Simulation summary

* NiCu₂ (space group Fmmm, orthorhombic): DFT (PBEsol) unit cell dimension a 3.531 Å, lattice parameter b 3.531 Å, cell length c 10.61 Å, ρ 9.326 g/cm3, average nearest-neighbour interatomic distance 2.482 Å, mean bond length at the Cu site for 12-fold coordination 2.504 Å
* Si₆Ge₅Sn (space group P3m1, trigonal): DFT (PBEsol) unit cell dimension a 3.964 Å, cell length c 19.53 Å
* cubic Laves phase YAl₂, silicon substitutional on aluminum, 1 in 16: r2SCAN meta-GGA unit cell dimension a 7.823 Å, avg. dopant–NN distance (6 neighbors) 2.777 Å, relative change in volume per atom -1.056 %
* Fe4Co3Ni (space group P4/mmm), Cu substituting for Co (site 1 of 2), 16.7% Cu: DFT (PBE) unit cell dimension a 2.880 Å, cell length c 11.15 Å, avg. dopant–NN distance (8 neighbors) 2.486 Å, relative change in volume per atom 0.480 %
* GeSi₇ (space group P1, triclinic), cobalt substitutional on silicon (site 3 of 7), 1 in 28: DFT (PBEsol) unit cell dimension a 3.880 Å, lattice parameter b 6.630 Å, cell length c 6.650 Å, avg. dopant–NN distance (4 neighbors) 2.197 Å, relative change in volume per atom -1.517 %
* Al₂BAs₃ (space group P3m1, trigonal), phosphorus substitutional on arsenic (next to 1 B), 1 in 12: DFT (PBEsol) unit cell dimension a 3.790 Å, cell length c 9.460 Å, ⟨dNN⟩ at the dopant site 1.971 Å, relative change in volume per atom -1.083 %
* InAlN2 (space group R3m): DFT (PBEsol) unit cell dimension a 3.300 Å, cell length c 16.39 Å, ρ 5.471 g/cm3, average nearest-neighbour interatomic distance 1.951 Å, mean bond length at the Al site for 4-fold coordination 1.953 Å
* Mg₂ZnO₃, (001) surface slab, about 9 Å thick ({110} on the underlying cubic axes): DFT (PBE) unit cell dimension a 3.029 Å, lattice parameter b 4.275 Å, average nearest-neighbour interatomic distance 2.049 Å, height difference Δz between the highest and lowest atoms 7.558 Å